{"formula": "NpAc3P2N8", "sg": "P-3m1", "xc": "DFT-r2SCAN", "average partial charge on actinium by Bader partitioning [e]": 2.12, "average partial charge on neptunium by Bader partitioning [e]": 2.31, "average partial charge on phosphorus by Bader partitioning [e]": 3.50, "average partial charge on nitrogen by Bader partitioning [e]": -1.96}
{"formula": "LiHg2GaCl4", "sg": "Fddd", "xc": "r2SCAN+rVV10", "electric field gradient V_zz at Li [×10²¹ V/m²]": -0.044, "η_Q(Li)": 0.43, "abs(C_Q) for Li [MHz]": 0.042, "highest ν_NQR(Li) [MHz]": 0.022, "electric field gradient V_zz at Ga [×10²¹ V/m²]": -3.08, "η_Q(Ga)": 0.69}
{"formula": "Pd5AgGa3", "sg": "P63/mcm", "xc": "DFT-r2SCAN", "reflectance at a wavelength of 450 nm [%]": 49, "reflectance at a wavelength of 550 nm [%]": 55, "reflectance at a wavelength of 633 nm [%]": 61, "reflectance at a wavelength of 650 nm [%]": 63}
{"formula": "ordered Ga0.8Al0.2Sb", "sg": "R3m", "xc": "r2SCAN+rVV10", "average partial charge on gallium by Bader partitioning [e]": 0.37, "average partial charge on aluminum by Bader partitioning [e]": 1.81, "average partial charge on antimony by Bader partitioning [e]": -0.66}